Formula & Symmetry & Case & Theory & Remark & Maximum atom-resolved spin moment [μ_B] \\
\hline
AgMnNaTe₂ & Cm, monoclinic & - & LDA & - & 4.383 \\
FeSi & P6₃/mmc, hexagonal & initially wurtzite & HSE06 & - & 2.477 \\
Na2AlNiO4 & P2/m & - & r2SCAN0 & not the ground state & 1.037 \\
FeO₆RuSr & P312, trigonal & - & r2SCAN & - & 2.547 \\